Simulation summary

formula  symmetry  method  zz component of the Bi electric-field-gradient tensor in its principal axis system [×10²¹ V/m²]  bismuth electric field gradient (EFG) asymmetry parameter  magnitude of CQ(Bi) [MHz]  highest NQR transition frequency for Bi [MHz]  zz component of the N electric-field-gradient tensor in its principal axis system [×10²¹ V/m²]  nitrogen electric field gradient (EFG) asymmetry parameter
BiTi4N  Cmcm  DFT (r2SCAN)  -15.5  0.42  158  26.0  -1.63  0.05